DFT results

Q: What does r2SCAN give for Mg$_{8}$Ag$_{2}$Au (#12)?
A: The ρλ product along the least favorable axis is 16.1 ×10⁻¹⁶ Ω m².

Q: What does r2SCAN with spin–orbit coupling give for MgCrRh$_{2}$ (#225)?
A: The magnetic anisotropy constant K is -0.23 MJ/m³ and the MCA energy is -0.080 meV per magnetic atom.

Q: What does r2SCAN give for Mg$_{6}$Sn$_{2}$Ge (#164)?
A: The hole effective mass in the ab plane is 0.22 m₀ and the effective mass of holes in the c direction is 0.91 m₀.

Task: estimate the r2SCAN+U+rVV10 result for CdMnIn$_{2}$Cl$_{6}$ (#148).
Answer: formation energy relative to the convex hull 31 meV/atom and calculated density 3.94 g/cm3

Task: estimate the r2SCAN+U result for GdBiCr$_{2}$O$_{8}$ (#44).
Answer: calculated E$_{g}$ (direct) 0.37 eV and calculated band gap with SOC 0.29 eV

Q: What does r2SCAN give for Tl$_{2}$NpO$_{4}$ (#139)?
A: The magnetic moment is 0.00 μB/atom.

Task: estimate the HSE06 result for monoclinic CeAg3Cs2F12 (C2, monoclinic).
Answer: calculated E$_{g}$ (direct) 2.66 eV

Task: estimate the r2SCAN result for HfZrN$_{2}$ (#166) (remark: metallic, and in good metals electrons carry most of the heat).
Answer: electronic contribution to the thermal conductivity at room temperature (Wiedemann–Franz law) 39 W/(m K), Pugh's ductility index (B/G) 1.67, compressional wave velocity 6.82 km/s, transverse speed of sound 3.93 km/s, mean acoustic wave velocity 4.36 km/s, θ$_{D}$ 570 K and minimal lattice thermal conductivity (k$_{min}$) 1.6 W/(m K)